When the reaction PH3(g) → PH2* + H* (dissociative adsorption) at the two atoms of one dimer (bare As and bare As) on clean AlAs(001)-c(4×4)β (block-centre dimer, cell 1.28 nm²) is calculated with r²SCAN+rVV10 (remark: other bonds change too), the length of the new P-As bond in the product is 2.42 Å and the length of the new H-As bond in the product is 1.52 Å.